compound & symmetry & case & functional & remark & result \\
\hline
Nb3Si2 & P4/mbm & r2SCAN structure & HSE06 + Boltzmann transport with a constant mean free path & the same calculation in r2SCAN missed its lab check & apparent carrier density from the size of the mean Hall coefficient at 295 K 2.84 ×10²² cm⁻³; Hall mobility at 295 K per nm of mean free path 1.62 cm²/(V s) \\
reaction Mo(CH2CHCH2)Cp(CO)2* → Mo(CH2CHCH2)Cp(CO)* + CO* on Mo(110) precovered with 1.7 CH2CHCH2 per nm² & - & slab area 1.75 × 10⁻¹⁴ cm² per cell & r²SCAN+rVV10//rev-vdW-DF2 & the same calculation in rev-vdW-DF2 missed its lab check on clean surfaces' barriers; an adsorbed state may be short-lived & activation barrier from the adsorbed reactant 0.06 eV \\
gaseous TiHCl & - & name: chlorohydridotitanium & ωB97M-V//ωB97X-D3(BJ) & not checked against measurements & vertical ionization energy 8.10 eV; adiabatic ionization energy 7.81 eV \\
gas-phase reaction Ir(EtCp)(cod) + HF → IrF(cod) + EtCpH & - & cod: 1,5-cyclooctadiene & ωB97M(2)//PBE0-D3(BJ) & not checked against measurements; the saddle lies below the separated products; the barrier from the reactants' complex may be much higher & activation enthalpy at 298 K (one step, from separated reactants) 116.9 kJ/mol \\
perovskite BaTiO3 & - & (001) film clamped to the lattice of SrVO3, space group P4mm & r²SCAN+rVV10 & not checked against measurements & share of O in the valence band edge 0.99; share of Ti in the conduction band edge 0.97 \\
entrance-channel complex of the gas-phase MoOF4 + SiH3 → MoOF3 + SiH3F abstraction & - & spin-1/2 state & PBE0-D3(BJ)//ωB97X-D3(BJ) & not checked against measurements & enthalpy at 298 K relative to the separated reactants -18.6 kJ/mol \\
isolated neutral Na–Lu diatomic system & - & lowest-energy electronic solution found & scalar-relativistic r²SCAN & - & highest occupied orbital energy (0.6 Å apart) -2.55 eV; highest occupied orbital energy (0.7 Å apart) -3.40 eV; highest occupied orbital energy (0.8 Å apart) -3.89 eV; highest occupied orbital energy (0.9 Å apart) -3.79 eV; highest occupied orbital energy (1 Å apart) -3.07 eV; highest occupied orbital energy (1.1 Å apart) -2.64 eV \\
gas-phase DEA pathway of SnF(OH)3 with SnF(OH)2⁻ as the ionic fragment and OH as the neutral fragment & - & - & PBE0-D3(BJ)//ωB97X-D3(BJ) & not checked against measurements & thermochemical threshold energy at 0 K 0.34 eV \\
the gas-phase dissociative ionization e⁻ + FeI(CO)2 → FeI(CO) + CO⁺ + 2 e⁻ & - & - & r²SCAN-D4//ωB97X-D3(BJ) & not checked against measurements & thermochemical threshold energy at 0 K 14.91 eV \\
Cp adsorbed on Si-terminated PtSi(011) (axes b < a < c) & - & - & optB88-vdW//rev-vdW-DF2 & the same calculation in rev-vdW-DF2 missed its lab check & formation energy (against CH4(g) and H2(g)) 4.82 eV \\
polar Pca2₁ ZrO2 containing La on 6.25% of cation sites together with compensating O-site vacancies on 1.56% of O sites & - & (111) film, +1% biaxial strain, Zr30La2O63 SQS cell, single domain, axis 1 = long axis, axis 3 ∥ P (fluorite reference) & DFT (LDA) & not checked against measurements & elastic constant C44 78 GPa; elastic constant C55 73 GPa; elastic constant C66 103 GPa \\
gas-phase dissociative electron attachment e⁻ + dmbd → CH3C(CH2)C(CH)CH3 + H⁻ & - & parent molecule: 2,3-dimethyl-1,3-butadiene & ωB97M-V//ωB97X-D3(BJ) & not checked against measurements & thermochemical threshold energy at 0 K 4.00 eV \\